DFT results

the TS for the gas-phase reaction of WF6 with cyclo[NHSiH2NHSiH2] to give W(NHSiH2NHSiH2F)F5 (singlet path; second reactant: a molecular model of a silazane ring of two Si; surface modeled: silicon nitride) was studied in ωB97X-D3(BJ), where its magnitude of the imaginary frequency equals 105 cm-1 and its total Hirshfeld charge on the first reactant's atoms equals -0.09 e.

the transition state of the gas-phase reaction CoCp(CO) + Si(NH2)4 → CoH(NHSi(NH2)3)Cp(CO) (triplet path; second reactant: a molecular model of an amino group; surface modeled: silicon nitride) was studied in ωB97X-D3(BJ), where its magnitude of the imaginary frequency equals 703 cm-1, its total Hirshfeld charge on the first reactant's atoms equals 0.10 e and its net spin population on the first reactant's atoms equals 1.97.

the gas-phase ligand-exchange TS for SiHCl3 + AlI3 → SiCl3I + AlHI2 (singlet path) was studied in ωB97X-D3(BJ), where its magnitude of the imaginary frequency equals 82 cm-1, its Si-Al distance (additional bond between the two reactants) equals 2.95 Å, its Si-Al Mayer bond order (additional bond between the two reactants) equals 0.17 and its total Hirshfeld charge on the first reactant's atoms equals -0.06 e.

Within ωB97X-D3(BJ), the gas-phase Zn(C2H5)2 + OH → Zn(CH3CH)(C2H5) + H2O abstraction transition state (doublet path) is found to have a magnitude of the imaginary frequency of 1420 cm-1, a Zn-O distance (additional bond between the two reactants) of 2.03 Å, a Zn-O Mayer bond order (additional bond between the two reactants) of 0.44, a total Hirshfeld charge on the first reactant's atoms of 0.22 e and a net spin population on the first reactant's atoms of 0.95.

the transition state for HF + SiH(NH2)3 → H2 + SiF(NH2)3 in the gas phase (singlet path; second reactant: a molecular model of a hydride on nitride; surface modeled: silicon nitride) was studied in ωB97X-D3(BJ), where its magnitude of the imaginary frequency equals 880 cm-1, its H-Si distance (additional bond between the two reactants) equals 1.81 Å, its H-Si Mayer bond order (additional bond between the two reactants) equals 0.17 and its total Hirshfeld charge on the first reactant's atoms equals -0.12 e.

Within ωB97X-D3(BJ), the transition state of the gas-phase abstraction CuCl + SiH3 → Cu + SiH3Cl (doublet path) is found to have a magnitude of the imaginary frequency of 266 cm-1, a Cu-Si distance (additional bond between the two reactants) of 2.42 Å, a Cu-Si Mayer bond order (additional bond between the two reactants) of 0.61, a total Hirshfeld charge on the first reactant's atoms of 0.03 e and a net spin population on the first reactant's atoms of 0.73.

Within ωB97X-D3(BJ), the transition state of the gas-phase silylation TaCl5 + SiH4 → Ta(SiH3)Cl4 + HCl (singlet path) is found to have a magnitude of the imaginary frequency of 243 cm-1 and a total Hirshfeld charge on the first reactant's atoms of -0.01 e.

Within ωB97X-D3(BJ), the transition state of the gas-phase reaction Ru(tmm)(CO)2 + SiH3NHSiH3 → RuH(N(SiH3)2)(tmm)(CO)2 (triplet path; second reactant: a molecular model of an imide bridge; surface modeled: silicon nitride; tmm: trimethylenemethane) is found to have a magnitude of the imaginary frequency of 1024 cm-1, a total Hirshfeld charge on the first reactant's atoms of 0.16 e and a net spin population on the first reactant's atoms of 1.52.